First-principles data

Compound; Space group; System; Method; Remark; EA [eV]
Ba₂SrFeO₆; I4/m, #87; (100) face, 8.8 Å film; DFT (r2SCAN); -; 4.5
SrPtH₄; Immm, #71; (001) face, 14.0 Å film; HSEsol; -; 4.0
Mg2ZnN2; I4/mmm; (110) surface, 13.3 Å film; rev-vdW-DF2; -; 3.7
Bi₂SSeI₂; Pm, #6; 2D form, 1 layer; r2SCAN+rVV10; doubtful; 4.4
LaMnSbO6; P312; (11-20) surface, 7.7 Å film; HISS; -; 4.4
Ca₄GeS₅; -; thin (100)-oriented layer, about 9 Å thick (on the ordered crystal's own axes); DFT (r2SCAN); -; 1.9
RaPo₃; P4/mbm, #127; (100) face, 4.1 Å film; DFT (PBEsol); -; 3.8
RbEuS₂; R3̄m, #166; (112̄0) face, 8.3 Å film; DFT (PBEsol); -; 4.1
Cs2NiCl5; I4mm; (100) surface, 10.8 Å film; DFT (PBEsol); -; 5.6
MgZn₂P₂; -; thin (112̄0)-oriented layer, about 8 Å thick (on the ordered crystal's own axes), with Cd for the outermost Zn; OFR2; -; 3.9
scheelite LuPO₄; -; (001) face, 11.0 Å film; DFT (r2SCAN); -; 1.9
Sr₃In₂P₄; Pnnm, #58; (001) face, 8.6 Å film; r2SCAN+D4; -; 3.0
KMnF₃; P2₁/m, #11; (001) face, 8.8 Å film; HSEsol; not the ground state; 1.9
GaAl₂B₂As₅; R3m, #160; (112̄0) face, 3.8 Å film; DFT (r2SCAN); -; 4.2
CaZnO2; Pnma; (001) surface, 16.0 Å film; DFT (LDA); -; 4.8
MoReS₄; Cm, #8; 2D form, 2 layers; vdW-DF2; doubtful; 4.8
SrS₂O₆; R3, #146; 2D form, 4 layers; DFT (r2SCAN); -; 2.0
Hg₃Zn₂Te₅; C2, #5; (100) face, 20.0 Å film; DFT (PBEsol); -; 4.5
Zr₃N₄; R3̄m, #166; (112̄0) face, 5.1 Å film; HISS; -; 2.0
BiGaO3; P21/c; (001) surface, 11.3 Å film; HISS+SOC; -; 2.5
HfH₂Se₂; C2/m, #12; (010) face, 11.4 Å film; mBEEF; -; 4.9
Cs2NaMnH6; P-3m1; (11-20) surface, 9.3 Å film; hybrid DFT (HSE06); -; 1.5
Hf2TiS6; -; neutral S-on-Hf antisite in a sheet, 36-atom cell; hybrid DFT (HSE06); doubtful; 5.0
Sr₂ZnO₂I₂; I4/mmm, #139; 2D form, 1 layer; r2SCAN+D3(BJ); -; 3.3